Simulation summary

Crystal  Symmetry  System  Functional  Remark  Result
W self-diffusion along the Σ9 (221)[1-10] symmetric tilt grain boundary in bcc W  -  -  PBEsol  the same calculation in r2SCAN missed its lab check; may depend on the cell's width  E^f_SIA (W) 0.70 eV
elementary step Al(CH3CH(CH2)CH3)3Cl* + RuCl3* → Al(CH3CH(CH2)CH3)2Cl* + Ru(CH3CH(CH2)CH3)Cl3* on the mixed Al/Ru termination of RuAl(110)  -  -  rev-vdW-DF2  -  d_TS(Al-C), breaking bond 2.25 Å; d_TS(C-Ru), forming bond 2.63 Å; ν‡ (magnitude of the imaginary frequency, fixed slab) 192 cm^-1; net atomic Bader charges summed over the adsorbate in the transition state -1.71 e; zero-point energy contribution to the forward activation barrier 0.03 eV
amorphous Ga-Zn oxide (Ga:Zn = 1:2)  -  Ga atom (bonded to 4 O; 3.68 Å from the defect) at an O vacancy (charge +2; the missing O was bonded to 3 Zn; nearest metals Zn at 2.1 Å, Zn at 2.7 Å, Zn at 2.7 Å, Ga at 3.2 Å and Zn at 3.3 Å)  r²SCAN  such values missed their lab check; a learned potential made the glass; includes a lasting rearrangement of the glass  C_Q (e²qQ/h) of ⁷¹Ga 12.6 MHz; quadrupole asymmetry parameter η 0.61
first transition state in the aqueous cleavage of the B-O bond of B(OH)2-OSi(OH)3 (a cluster model of borosilicate glass) by HF  -  1 further explicit water, etchant at 1 mol/L, associative path; at this point: B-F forms and H transfer  B3LYP-D4/C-PCM  -  B–O_LG distance (LG: leaving group) 1.418 Å; imaginary frequency (absolute value) 381 cm^-1; forming B–F bond distance 1.833 Å; angle between the incoming and leaving groups at the reaction center 100 degrees
amorphous In-Zn-O with In:Zn = 5:1  -  O atom (bonded to 3 In and 1 Zn at 2.02 to 2.44 Å), defect-free, quenched sample 7  LAK on r2SCAN geometries  such values missed their lab check; a learned potential made the glass; the sign means little, as η is near 1  ¹⁷O NMR quadrupolar coupling parameter C_Q -2.79 MHz
a-Al2O3/a-InGaZnO4 stack  -  O vacancy with added S (charge 0; 0.3 Å into the amorphous Al2O3 from the interface; nearest its centre are S at 0.0 Å, Al at 2.2 Å and Al at 2.4 Å) in a stack  PBEsol on HSE06 geometries  atoms' shifts narrowly missed their lab check; one small model of the interface; includes a wider rearrangement of the stack  defect-induced initial-state Al 2p core-level shift for one atom 2.2 Å from the defect center -0.07 eV; defect-induced initial-state Al 2p core-level shift for one atom 2.4 Å from the defect center 0.04 eV; change in In 3d binding energy on introducing the defect (initial-state model, single atom, lower in value of 2 kinds of site 2.5 Å from the defect centre) 0.02 eV; change in In 3d binding energy on introducing the defect (initial-state model, single atom, higher in value of 2 kinds of site 2.5 Å from the defect centre) 0.46 eV; initial-state O 1s BE shift due to the defect for the atom with the 3rd highest of 3 distinct values 2.9 Å from its center -0.37 eV; change in O 1s binding energy on introducing the defect (initial-state model, single-atom value, 2nd highest among 3 kinds of site 2.9 Å from the defect centre) -0.26 eV
C-type yttria  -  substitutional Fe impurity at the Y site, on the Y site with 6 O neighbours at a mean 2.28 Å, net spin 4 μB at charge +1 and 5 μB at charge 0  HSE06  -  mass-weighted lattice relaxation ΔQ between the +1 and 0 charge states 2.51 amu^½ Å; maximum ionic displacement between the +1 and 0 charge states 0.21 Å
Al3Ru2  I4/mmm  C diffusing interstitially, at the highest saddle for diffusion in three dimensions, C next to 1 Ru and 3 Al  r²SCAN  rough, from a coarse k-mesh  defect relaxation volume 10.8 Å³